- quartz (silicon(IV) oxide) in P3₂21, pair made of Ge at the Si position and P at the Si position, charge 0, spin 1/2, about C1 symmetry, nucleus: Ge with 4 O at 1.78 to 2.12 Å, part of the defect and with the most spin: HSE06 (remark: this charge is never the stable one) quadrupole coupling eQVzz/h of ⁷³Ge 39.3 MHz, field-gradient asymmetry η 0.21, net spin on the atom (in its Voronoi cell) 0.495 electrons, net s spin on the atom (in its PAW sphere) 0.240 electrons, net p spin on the atom (in its PAW sphere) 0.129 electrons, net d spin on the atom (in its PAW sphere) 0.006 electrons
- the product complex of the gas-phase ligand exchange CuCl + AlI3 → CuI + AlClI2, singlet: ωB97X-D3(BJ) Al-Cl distance (bond that the reaction forms) 2.09 Å, Al-Cl Mayer bond order (bond that the reaction forms) 1.21
- an adlayer of atomic F on Rh(211), 1.07 nm² cell: optB88-vdW//rev-vdW-DF2 mean formation energy per adsorbate (16.9 per nm², against F2(g)) -2.34 eV
- bare Ru(0001) surface, Si atom (bonded to 3 Ru of the surface) of the adsorbed product of the step SiH2Cl* → SiH2* + Cl* (earlier: SiH2Cl2 dissociates at its bond to Cl), θ = 0.99 nm⁻²: r²SCAN ΔSCF on r²SCAN+rVV10 geometries (remark: not checked against measurements; two H had left the Si atom beforehand, which the equation doesn't show; the product may have lower forms) core-level Si 2p3/2 binding-energy shift (relative to Si bonded to 2 H and 2 Cl in gaseous SiH2Cl2, after adding the adsorbate-free surface's work function) -5.43 eV, initial-state part of the Si 2p3/2 shift (relative to Si bonded to 2 H and 2 Cl in gaseous SiH2Cl2, after adding the adsorbate-free surface's work function) -1.31 eV, final-state (screening) part of the Si 2p3/2 shift (relative to Si bonded to 2 H and 2 Cl in gaseous SiH2Cl2, after adding the adsorbate-free surface's work function) -4.12 eV
- amorphous In-Ga-Zn-O (In:Ga:Zn = 2:2:1), O atom (bonded to 2 In and 1 Ga; 3.93 Å from the defect) at interstitial H (charge -1; as a hydroxyl; nearest metals Ga at 2.3 Å, In at 2.5 Å, In at 2.7 Å, In at 2.9 Å and Zn at 3.2 Å): r2SCAN (remark: not checked against measurements; a learned potential made the glass; metals trap two of the electrons, and in HSE06 such forms are almost never as stable as charge +1; without the cell's charged background, about 0.2 eV higher per unit of positive charge; with the core hole its sign may differ) initial-state O 1s binding-energy shift (relative to its element's mean in the defect-free film) -0.23 eV, initial-state O 1s binding-energy shift (relative to the same atom without the defect) -0.13 eV
- N(Si)2 dangling-bond defect near the interfaces of Si₃N₄ with the polar faces of GaN, 1.8 Å into the amorphous Si3N4 from interface 2, the N face, (000-1), of GaN against Si3N4, total charge 0, reaction: among the atoms of N• + H2, a step that breaks N-H and N-H and forms N-H: r2SCAN (remark: one path at one site in one model; a more direct path may be much lower; more than one step, with one saddle converged; the products have a lower arrangement; only H's modes are counted; not checked against measurements) zero-point correction to the forward barrier (with hydrogen) -0.177 eV, zero-point correction to the forward barrier (with deuterium) -0.125 eV, zero-point correction to the reverse barrier (with hydrogen) 0.006 eV, zero-point correction to the reverse barrier (with deuterium) 0.004 eV, zero-point correction to the reaction energy (with hydrogen) -0.182 eV, zero-point correction to the reaction energy (with deuterium) -0.129 eV
- ZnInGaO4 in R3m, B on In's site, ordered model, neutral, B relaxed off the site, like an interstitial beside a vacancy, 1e20 defects/cm³: HSE06 (partly with r²SCAN force constants) + T-matrix and Boltzmann transport (remark: the same calculation in r2SCAN missed its lab check; the real, disordered material conducts heat much less well) mean phonon-defect scattering rate from the mass change alone (0.5 THz) 0.011 ns⁻¹, mean phonon-defect scattering rate from the mass change alone (1 THz) 0.17 ns⁻¹, mean phonon-defect scattering rate from the mass change alone (1.5 THz) 0.81 ns⁻¹, mean phonon-defect scattering rate from the mass change alone (2 THz) 1.9 ns⁻¹, mean phonon-defect scattering rate from the mass change alone (3 THz) 12 ns⁻¹, mean phonon-defect scattering rate from the mass change alone (4 THz) 30 ns⁻¹
- amorphous Ga-Zn-O with Ga:Zn = 2:1, O atom (bonded to 3 Ga at 1.83 to 1.91 Å), melt-quench model no. 1, without defects: LAK on r²SCAN geometries (remark: such values missed their lab check; a learned potential made the glass) quadrupole coupling C_Q of ¹⁷O 4.72 MHz
- amorphous In-Ga-O with In:Ga = 3:1, In atom (bonded to 5 O and 1 H; to 6 O without the defect; 2.23 Å from the defect) at an O vacancy holding one H (charge +1; as H on metal; the missing O was bonded to 3 In and 1 Ga; nearest metals In at 2.0 Å, In at 2.2 Å, In at 2.3 Å, Ga at 2.9 Å and In at 3.7 Å): LAK on r²SCAN geometries (remark: such values missed their lab check, which had only other elements; a learned potential made the glass) quadrupole coupling C_Q of ¹¹⁵In -122 MHz
- hydroxylated monoclinic HfO₂(-111) slab carrying 2.3 bridging and 2.3 terminal OH groups per square nanometer, band of the wag of CH2 bonded to C and Zn (mixed with the rock of CH3 bonded to C; one mode per cell) at the reacting site after the step O-H* + ZnEt2 → O-ZnEt* + C2H6, slab model with a cell area of 1.3 nm²: rev-vdW-DF2 (remark: not checked against measurements; the product may have lower forms) infrared intensity (per cell, field normal to the surface) 2.6 km/mol
- Ge-doped polar orthorhombic Hf₀.₅Zr₀.₅O₂ (Pca2₁) with Ge on 6.25% of cation sites, fully relaxed Hf₁₅Zr₁₅Ge₂O₆₄ supercell, one special quasi-random structure: LDA (remark: not checked against measurements) lattice constant a 5.214 Å, lattice constant b 4.977 Å, lattice constant c 5.004 Å
- reaction SiF₃-OSi(OH)₃ + HF + HCl (aq, Si-O cleavage, SiO₂ cluster model), 3 more waters included explicitly, 1 mol dm⁻³ etchant with its components already associated, proceeds associatively: ωB97M-V/C-PCM//B3LYP-D4 (remark: this method missed its lab check) Gibbs energy barrier at 25 °C (largest rise from the reactants or any minimum reached first) 41.5 kJ/mol, log10 of the Eyring rate per bond in s⁻¹ (25 °C, 1 mol/L of preassociated etchant) 5.5